compound & symmetry & case & theory & remark & surface energy γ [J/m²] & expt. \\
\hline
Ti$_4$AgCu(110) slab & P4/mmm & t$_{film}$ = 4.1 Å & DFT-PBEsol & - & 2.0 & - \\
AgBiS(010) slab & Pnma & t$_{film}$ = 8.8 Å & vdW-DF & doubtful: it includes the strain energy of another functional's geometry & 0.4 & - \\
TaAsP(001) slab & P2/m & t$_{film}$ = 20.0 Å & SevenNet-l3i5 (machine-learned potential) & - & 1.9 & - \\
HfNi2Si2 & I4/mmm & (100) surface, 7.4 Å film & DFT-PBEsol & - & 2.5 & - \\
rock-salt NbC(001) slab & Fm$\bar{3}$m & t$_{film}$ = 4.4 Å & SevenNet-0 (machine-learned potential) & - & 1.1 & NbC (Fm-3m): mean surface energy 2.35 J/m² \\
beta-Y$_2$Si$_2$O$_7$(110) slab & - & t$_{film}$ = 16.3 Å & SevenNet-0+D3(BJ) (machine-learned potential) & - & 1.2 & - \\
Cr$_3$Te$_2$Se(11$\bar{2}$0) slab & P$\bar{6}$m2 & t$_{film}$ = 3.8 Å & DFT-PBEsol & - & 0.3 & - \\
AlB$_2$(11$\bar{2}$0) slab & P6/mmm & t$_{film}$ = 7.5 Å & DFT-PBE & doubtful: it includes the strain energy of another functional's geometry & 2.3 & - \\